First-principles data

Na2Ga2GeS6 [Fdd2] was studied in r²SCAN, where its hole mass (along a) equals 1.3 m_e, its hole mass (along c) equals 2.2 m_e and its hole mass (along b) equals 3.5 m_e. Sb2S3 [C2/m] was studied in r2SCAN+rVV10, where its hole mass (at 18° from the normal to the ab plane) equals 1.1 m_e, its hole mass (along b) equals 1.5 m_e and its hole mass (at 18° from a) equals 5.4 m_e. Within r2SCAN+rVV10, RbScSnCl6 [P312, #149] is found to have a hole mass (in the ab plane) of 8.6 m_e and a hole mass (along c) of 13 m_e. Within r2SCAN+rVV10, KGeSe3 [P-1, #2] is found to have a hole mass (at 26° from the normal to the bc plane) of 0.57 m_e, a hole mass (at 19° from [10−1]) of 2.6 m_e and a hole mass (at 9° from [1−11]) of 4.3 m_e. matlockite-type lead fluorobromide was studied in r²SCAN, where its hole mass (in the ab plane) equals 1.1 m_e and its hole mass (along c) equals 1.1 m_e. AgIrS2 [P21/m, #11] was studied in r²SCAN, where its hole mass (at 2° from the normal to the ab plane) equals 0.53 m_e, its hole mass (along b) equals 0.98 m_e and its hole mass (at 2° from a) equals 1.1 m_e. Within r2SCAN+U, BaMnO2Cl [Cmcm] is found to have a hole mass (along c) of 1.9 m_e and a hole mass (along a) of 10 m_e. Mg2PBr [R-3m, #166] was studied in r²SCAN, where its hole mass (in the ab plane) equals 0.53 m_e and its hole mass (along c) equals 24 m_e. Li6NiCo(CO3)2(PO4)2 [Pm, #6] was studied in r2SCAN+U, where its hole mass (at 3° from a) equals 44 m_e. Within r2SCAN+rVV10, KNa2AsS4 [I-42m] is found to have a hole mass (in the ab plane) of 2.3 m_e and a hole mass (along c) of 1.7 m_e. titanium triselenide [P21/m, #11] was studied in r2SCAN+rVV10, where its hole mass (along a) equals 0.38 m_e, its hole mass (along b) equals 0.70 m_e and its hole mass (normal to the ab plane) equals 13 m_e. Within r2SCAN+rVV10, Co(IO3)2·4H2O [P21/c] is found to have a hole mass (along a) of 38 m_e, a hole mass (along b) of 43 m_e and a hole mass (normal to the ab plane) of 48 m_e. Cs2CdI3Br [Immm, #71] was studied in r2SCAN+rVV10, where its hole mass (along b) equals 1.4 m_e, its hole mass (along c) equals 4.8 m_e and its hole mass (along a) equals 23 m_e. LuPSe4 [P-1, #2] was studied in r2SCAN+rVV10, where its hole mass (at 6° from the normal to the ac plane) equals 0.78 m_e, its hole mass (at 9° from c) equals 1.6 m_e and its hole mass (at 8° from a) equals 3.6 m_e. Within r2SCAN+U+rVV10, Li3Tl3VCl8 [R-3m, #166] is found to have a hole mass (in the ab plane) of 13 m_e and a hole mass (along c) of 6.0 m_e. Ba2SrWO6 [P21/c, #14] was studied in r²SCAN, where its hole mass (at 14° from c) equals 3.1 m_e, its hole mass (at 14° from the normal to the bc plane) equals 8.2 m_e and its hole mass (along b) equals 9.3 m_e.